DFT results

At the LAK on r²SCAN geometries level, an In atom (bonded to 5 O; 3.19 Å from the defect) at interstitial H (charge -1; as H on metal; nearest metals Zn at 1.6 Å, In at 1.8 Å, Ga at 2.5 Å, Zn at 3.0 Å and In at 3.2 Å) in amorphous InGaZnO4 (cooled at 270 K/ps) (remark: such values missed their lab check, which had only other elements; a learned potential made the glass; usually not the lowest form at this charge) shows a ¹¹⁵In nuclear quadrupole coupling constant (C_Q) of 269 MHz.